{"compound": "star-C4 adsorbed on Rh(211)", "system": "star-C4: three bare carbon atoms around a fourth", "method": "rev-vdW-DF2", "nearest surface Rh distance from adsorbate C [Å]": 1.92, "max. C-C bond length (adsorbate) [Å]": 1.49}